Calculated properties

- PbSnSSe [P2_1/m, No. 11], neutral native lead interstitial (Pb_i), 32-atom cell: r2SCAN meta-GGA maximum host-atom displacement 1.481 Å
- Y4AuAg3 [P4/mmm, No. 123], neutral native gold interstitial (Au_i), 32-atom cell: r2SCAN meta-GGA maximum host-atom displacement 1.241 Å
- Ca6RhPt [Amm2, No. 38], neutral calcium vacancy (VCa) (site 2 of 4), 24-atom cell: r2SCAN meta-GGA maximum host-atom displacement 0.238 Å
- Ba6HfO8 [Fm-3m, No. 225], neutral argon at an interstitial site (Ar_i), 30-atom cell: r2SCAN meta-GGA maximum host-atom displacement 0.013 Å
- La5Zn3 [P4/mmm, No. 123], neutral hydrogen at an interstitial site (H_i), 32-atom cell: r2SCAN meta-GGA maximum host-atom displacement 0.094 Å
- FePd2O6, neutral palladium on the iron site (PdFe) in a sheet, 36-atom cell: r2SCAN meta-GGA (remark: doubtful: the cells may differ in a second way, such as a distortion that only some of them made, so their differences needn't come from the stated change) maximum host-atom displacement 0.084 Å
- RaSr2F6 [I4/mmm], neutral H interstitial, 36-atom cell: r2SCAN meta-GGA maximum host-atom displacement 0.009 Å
- SrMo2Si2C [P4/mmm, No. 123], neutral hydrogen at an interstitial site (H_i), 24-atom cell: r2SCAN meta-GGA maximum host-atom displacement 0.080 Å